Simulation summary

1. TeSO5 in Cc: r²SCAN+rVV10 theoretical VBM–CBM gap 4.26 eV
2. β-tellurium monoiodide in C2/m: r²SCAN+D4 density ρ 5.32 g/cm³, formation energy with respect to competing phases -4 meV atom⁻¹ [observed: density 5.56 g/cm³ (β, single crystal, X-ray density, X-ray diffraction)]
3. NaSbO2 (sodium antimonite) in C2/c: DFT (r2SCAN) ΔHf -1.61 eV per atom
4. Ta3O6N in Cc: DFT (r2SCAN) volume 11.9 A^3/atom
5. CaRh2B2 in Fddd: DFT (r2SCAN) mean interband contribution to Im ε between 800 and 2500 nm 25.1, mean absorption cross section per unit volume of a small sphere in water at wavelengths from 700 to 1350 nm 5.7 μm² per μm³, mean absorption cross section per unit volume of a small sphere in water at wavelengths from 400 to 700 nm 14.6 μm² per μm³
6. CsSrAs in Pnma: HSE06+D3 net magnetization 0.00 μ_B/atom
7. UTc3C in Pm-3m: DFT (r2SCAN) (remark: the magnetic order is undecided) net magnetization 0.02 μ_B/atom
8. NaLiO in P6_3/mmc: DFT (r2SCAN) net magnetization 0.00 μ_B/atom
9. IrTe6Cl3 in R-3c: r²SCAN+D4 magnitude of the exchange splitting of the valence band edge 0.00 eV
10. MgZrF6 (magnesium hexafluorozirconate) in R-3: hybrid DFT (HSE06) theoretical VBM–CBM gap 9.25 eV
11. YSc2Rh in Pnma: DFT (PBEsol) density ρ 5.23 g/cm³, electronic density of states at the Fermi level N(EF) 1.29 per eV per atom
12. PtI2 (platinum(II) iodide) in C2/m, temperature: 300, carriers: electrons, doping: 19: phonons at Γ and the response to a field (r²SCAN+D4) static relative permittivity supplied to AMSET 6.6, effective POP energy 15 meV
13. PbBr2 (lead bromide) in I4_1/amd, temperature: 300: PET-OMAD, anharmonic (SCPH) (on a structure that the potential relaxed and DFT didn't) static ω_min in the supercell (SCPH, ML potential, T = 300 K) 7 1/cm, static-limit frequency of the lowest-lying mode that doubles the unit cell, from SCPH at 300 K with a machine-learned force field 9 1/cm, degree of anharmonicity σ at 300 K from SCPH with a machine-learning potential 0.44, F_vib(300 K, SCPH, MLIP) -101.4 meV atom⁻¹
14. Mo2CH in P6_3/mmc: DFT (r2SCAN) net magnetization 0.00 μ_B/atom
15. MgHg2ZnS4 in P222_1: at 0 K, r²SCAN largest linear electro-optic coefficient at constant strain 9.52 pm/V, largest n³r at constant strain 154.9 pm/V, maximum clamped electro-optic figure of merit n³r/ε (ε along the field) 11.07 pm/V
16. LiAlI4 (lithium tetraiodoaluminate) in I-4: DFT (LDA) ΔHf -0.83 eV per atom
17. La4Ti3O12 in R-3: a fit to the RPA's screening (on r²SCAN's bands) inverse range of the dielectric screening 1.46 Å⁻¹
18. SrMg5Sb4 in P-3m1: r²SCAN+rVV10 electron DOS mass 1.40 m_0, effective electron mass mn* in the direction of lowest mass 0.24 m_0, m*e along the heaviest axis 1.03 m_0, splitting between the lowest and next conduction bands at the conduction band minimum 0.70 eV, DOS effective mass md* for holes 0.45 m_0, smallest principal effective mass of holes 0.14 m_0
19. InAlSiO4 in P2_1/c: r²SCANh volume 15.0 A^3/atom
20. Si5H4 in Imma: r²SCAN+rVV10 ΔHf 0.04 eV per atom
21. Mn2FeNi in P4mm: DFT (r2SCAN) volume 12.7 A^3/atom
22. rutile SnO2 in P42/mnm: DFT (r2SCAN) density ρ 6.90 g/cm³, formation energy with respect to competing phases -514 meV atom⁻¹, cohesive energy per atom 4.85 eV per atom [observed: density 6.95 g/cm³ (298 K), cohesive energy 1381.1 kJ/mol (atomisation enthalpy at 298 K)]
23. Tc2PH in P6_3/mmc: DFT (r2SCAN) volume 10.8 A^3/atom
24. RbLi3O2 in C2/m: DFT (r2SCAN) conduction-band effective mass 0.62 m_0
25. Zr4P3Te2 in R-3m: DFT (PBEsol) lowest Drude plasma frequency in any crystal direction 1.14 eV, maximum plasma frequency over all directions 4.00 eV, rms electron velocity at the Fermi level 4.80 10⁵ m/s, resistivity–mean free path product 23.4 10⁻¹⁶ Ω m², ρλ figure of merit along the optimum axis 16.6 10⁻¹⁶ Ω m², resistivity times electron mean free path along the axis where the product is largest 134.6 10⁻¹⁶ Ω m²
26. orthorhombic calcium bromide: r²SCAN+rVV10 density ρ 3.44 g/cm³, formation energy with respect to competing phases 6 meV atom⁻¹, cohesive energy per atom 4.02 eV per atom [observed: density 3.353 g/cm³ (given as specific gravity), cohesive energy 259.9 kcal/mol, or 3.757 eV per atom]
27. Rb3TbF6 in P2_1/c: DFT (r2SCAN) (remark: 4f moments left out) net magnetization 0.00 μ_B/atom
28. MoGeSi in P4/nmm: DFT (r2SCAN) formation energy with respect to competing phases -6 meV atom⁻¹, electronic density of states at the Fermi level N(EF) 0.12 per eV per atom
29. BaTaO3 in Pm-3m: isotropic Eliashberg theory in PBEsol Tc (isotropic Migdal–Eliashberg) 0.0 K
30. CaPtBi in Pnma: r²SCAN+rVV10 volume 23.6 A^3/atom
31. ReAlSi in Ibam: DFT (r2SCAN) theoretical VBM–CBM gap 0.54 eV
32. Zr2CSb in P6_3/mmc: DFT (PBEsol) ΔHf -0.89 eV per atom